BiYNa₂Te₃Se (space group Pm), +2% equibiaxial strain in (010), other strain components zero | r²SCAN | lowest optical phonon at the zone centre (negative if imaginary): 46.52 cm⁻¹ | mean electronic relative permittivity: 8.002 | long-wavelength refractive index (mean over directions): 2.829
AlTi₂N MAX phase, uniaxially strained by -2% along [11̄00] | r²SCAN | density of states within about 0.2 eV of the Fermi level: 0.450 states/eV per atom | energy relative to the unstrained cell: 5.112 meV/atom | uniaxial stress, positive in tension: -6.340 GPa
SnCu₂Sb (space group R3m) | PBEsol (remark: without LO-TO splitting) | highest zone-center phonon frequency: 176 cm-1
Hg₂OS (space group Cm), using the Cd₂OS cell parameters | vdW-DF3-opt1 | density of states within about 0.2 eV of the Fermi level: 0.073 states/eV per atom